DFT results

hafnium(IV) carbide (Fm3̄m), dissolved Os, rich limits from the elemental reference phases or the onset of spontaneous vacancy formation, neglecting secondary compound phases | PBEsol on r²SCAN geometries (remark: the same calculation in r2SCAN missed its lab check; this route is in doubt) | equilibrium activation energy of diffusion by Hf vacancies, from its most stable site (Hf-rich): 12.38 eV | equilibrium activation energy of diffusion by Hf vacancies, from its most stable site (C-rich): 11.17 eV